When the reaction O-Ni(C5H5)* + H2O → O-Ni(OH)* + CpH (co-reactant's ligand exchange; following O-H* + NiCp2 → O-Ni(C5H5)* + CpH; the grafted Ni is bonded to one O of the surface) on α-cristobalite SiO$_2$(101) with 4.9 single Si-OH groups per nm² (1.63 nm² slab cell) is calculated with rev-vdW-DF2//r²SCAN+rVV10 (remark: r2SCAN+rVV10 missed its lab check on barriers; a higher saddle may lie on the way), the transition-state energy relative to the adsorbed state is 1.49 eV, the apparent barrier referenced to separated reactants is 0.86 eV, the energy barrier of the reverse surface reaction, from adsorbed products is 0.47 eV and the overall energy barrier including desorption (largest rise from any state to a later one) is 1.59 eV.